Computed values

| Compound | Symmetry | Method | Lowest zone-center optical phonon frequency (negative if imaginary) [cm^-1] |
|---|---|---|---|
| Ti4InGaC2 | R-3m | PET-MAD-S 1.6 (machine-learned potential) | 83.84 |
| CuPt4Ag3 | P3m1 | MACE-MPA-0 (machine-learned potential) | 20.30 |